CsIrS2 [R3m] by GGA-PBEsol → lowest zone-center optical phonon frequency (negative if imaginary) 67.45 1/cm, direction-averaged optical dielectric constant 9.558, average κ_L at room temperature 12.48 W/(m K), lattice thermal conductivity perpendicular to the c axis at room temperature 17.03 W/(m K), κ_L along the c axis at room temperature 3.384 W/(m K), orientation-averaged phonon thermal conductivity at room temperature for isotopically pure material 12.63 W/(m K)
cubic PtCuAgSb [F-43m] by vdW-DF3-opt2 → density of states N(E) averaged over approximately E_F ± 0.2 eV 0.274 states/eV per atom, average Fermi velocity 7.468 10⁵ m/s